Simulation summary

At the Stillinger-Weber (force field) level, ordered HgS0.75Se0.25 (P3m1) shows a compression modulus of 64 GPa.

At the PBE+U level, KAg2MnO3 (Pnma) shows a magnetic moment of 0.6 μ_B/atom.

According to PBEsol, SrPdO3 (P63/mmc) has a ΔEf of -1.5 eV/atom.

At the PBEsol+DMFT level, Fe2TlTe3 (Cmcm) shows a calculated band gap of 0.0 eV.

At the PBEsol level, Na4Y2ScInS8 (C2/m) shows a median optical transition energy E_med of 5.454 eV.

According to GAM, Zr3IrCo2 (P-3m1) has a magnetic moment of 0.4 μ_B/atom.

At the LDA level, MoCo2Ni (I-4m2) shows a magnetic moment of 0.3 μ_B/atom.

According to GFN1-xTB (tight binding), B6NP5 (Pmm2) ((001) in-plane biaxial strain of -3%) has a me* of 0.61 mₑ.

At the HSE06 level, InGaP2 (Cmmm) (remark: doubtful: it includes the strain energy of another functional's geometry) shows a ΔEf of 0.3 eV/atom.

According to MACE-MPA-0 (machine-learned potential), LaNb2Al4 (I4/mmm) (remark: without LO-TO splitting) has a top zone-centre optical mode of 263 cm-1.

At the rev-vdW-DF2 level, Sn3S2Se4 (P-3m1) (P-3m1 ordering, 17% unlike pairs) shows a ΔEf of -0.4 eV/atom.

At the PBEsol level, CaPd3Ge (Imma) (remark: without LO-TO splitting) shows a top zone-centre optical mode of 293 cm-1.